{"formula": "SrMg2Ga2N4", "sg": "Cm, monoclinic", "xc": "r²SCAN, of the electrons alone, at long wavelengths", "refractive index n": 2.341, "birefringence magnitude": 0.045}
{"formula": "minium (Pb3O4)", "experimental value": "refractive index 2.42 (at 589 nm), size of the birefringence 0.01 (tetragonal, at 589 nm)", "xc": "r²SCAN, of the electrons alone, at long wavelengths", "refractive index n": 2.294, "birefringence magnitude": 0.032}
{"formula": "Ba2BiSbO6", "sg": "C2/m, monoclinic", "xc": "r²SCAN, of the electrons alone, at long wavelengths", "refractive index n": 2.214, "birefringence magnitude": 0.028}
{"formula": "beta-Y2Si2O7", "experimental value": "Y2Si2O7 (phase not stated): refractive index 1.744 (at 589 nm, greatest principal value)", "xc": "r²SCAN, of the electrons alone, at long wavelengths", "refractive index n": 1.748, "birefringence magnitude": 0.063}
{"formula": "CaZn(SCN)4", "sg": "P-1, triclinic", "xc": "r²SCAN, of the electrons alone, at long wavelengths", "refractive index n": 1.777, "birefringence magnitude": 0.408}
{"formula": "Nd2Ti2O5Se2", "sg": "I4/mmm", "xc": "r²SCAN, of the electrons alone, at long wavelengths", "refractive index n": 2.623, "birefringence magnitude": 0.048}
{"formula": "TlPaO4", "sg": "P-4m2, tetragonal", "xc": "PBEsol, of the electrons alone, at long wavelengths", "refractive index n": 2.663, "birefringence magnitude": 0.001}
{"formula": "LuMgF5", "sg": "Pmma", "xc": "r²SCAN, of the electrons alone, at long wavelengths", "refractive index n": 1.444, "birefringence magnitude": 0.013}
{"formula": "NaTaO3", "sg": "R3c", "xc": "r²SCAN, of the electrons alone", "refractive index n": 2.151, "birefringence magnitude": 0.002}
{"formula": "Li3CuO2", "sg": "Ibam, orthorhombic", "xc": "r²SCAN, of the electrons alone", "refractive index n": 2.020, "birefringence magnitude": 0.264}
{"formula": "alpha-cristobalite GeO2", "sg": "P4_12_12, tetragonal", "experimental value": "GeO2 (hexagonal, P3121): size of the birefringence 0.04; GeO2 (phase not stated): refractive index 2.016 (at 589 nm, 6-coordinate polymorph)", "xc": "r²SCAN, of the electrons alone, at long wavelengths", "refractive index n": 1.667, "birefringence magnitude": 0.005}
{"formula": "Li2CuAlP2", "sg": "I-42d", "xc": "r²SCAN, of the electrons alone, at long wavelengths", "refractive index n": 3.022, "birefringence magnitude": 0.005}
{"formula": "KHoTi2O6", "sg": "Pmc2_1, orthorhombic", "xc": "r²SCAN, of the electrons alone, at long wavelengths", "refractive index n": 2.308, "birefringence magnitude": 0.100}
{"formula": "stannite-type Cu2HgGeS4", "xc": "r²SCAN, of the electrons alone, at long wavelengths", "refractive index n": 3.246, "birefringence magnitude": 0.064}
{"formula": "Be2ThB2O7", "sg": "Pmn2_1, orthorhombic", "xc": "PBEsol, of the electrons alone, at long wavelengths", "refractive index n": 2.033, "birefringence magnitude": 0.055}
{"formula": "TiMoRu2As2", "sg": "R3m, rhombohedral", "xc": "r²SCAN, of the electrons alone, at long wavelengths", "refractive index n": 4.986, "birefringence magnitude": 0.225}
{"formula": "BeAs2O6", "sg": "P-31m, trigonal", "xc": "r²SCAN, of the electrons alone, at long wavelengths", "refractive index n": 1.967, "birefringence magnitude": 0.177}
{"formula": "Ra2BaI3F3", "sg": "Pmmn, orthorhombic", "xc": "r²SCAN, of the electrons alone, at long wavelengths", "refractive index n": 1.850, "birefringence magnitude": 0.030}
{"formula": "ZnBe(CN2)2", "sg": "C222, orthorhombic", "xc": "r²SCAN, of the electrons alone, at long wavelengths", "refractive index n": 1.883, "birefringence magnitude": 0.633}
{"formula": "NaCuThTeS2", "sg": "Cmcm, orthorhombic", "xc": "r²SCAN, of the electrons alone", "refractive index n": 2.415}
{"formula": "TaBO4", "sg": "I41/a", "xc": "r²SCAN, of the electrons alone, at long wavelengths", "refractive index n": 2.302, "birefringence magnitude": 0.042}
{"formula": "La4Hf3O12", "sg": "R-3, rhombohedral", "xc": "r²SCAN, of the electrons alone, at long wavelengths", "refractive index n": 2.159, "birefringence magnitude": 0.103}
{"formula": "Na3Pb2Cl7", "sg": "Cm", "xc": "PBEsol, of the electrons alone, at long wavelengths", "refractive index n": 1.904, "birefringence magnitude": 0.171}
{"formula": "NaZr2N3", "sg": "C2/m, monoclinic", "xc": "r²SCAN, of the electrons alone", "refractive index n": 2.995, "birefringence magnitude": 0.102}